First-principles data

- monoclinic Mo2V9 (C2/m), (110) face, slab thickness = 11.9 Å: GGA-PBEsol density of states within about 0.2 eV of the Fermi level 1.345 states/eV per atom